Calculated properties

Hf4IrAg in P4/mmm by DFT-r2SCAN => reflectivity (450 nm) 49 %, reflectivity (550 nm) 55 %, reflectivity (633 nm) 50 %, reflectivity (650 nm) 50 %
La3RhTe2 in I4/mmm by r2SCAN+rVV10 => reflectivity (450 nm) 32 %, reflectivity (550 nm) 28 %, reflectivity (633 nm) 27 %, reflectivity (650 nm) 27 %
SrLaIr4Ge4 in P4/mmm, #123 by DFT-r2SCAN => reflectivity (450 nm) 43 %, reflectivity (550 nm) 40 %, reflectivity (633 nm) 42 %, reflectivity (650 nm) 43 %
Zr2ZnP in Amm2, #38 by DFT-r2SCAN => reflectivity (450 nm) 43 %, reflectivity (550 nm) 43 %, reflectivity (633 nm) 49 %, reflectivity (650 nm) 50 %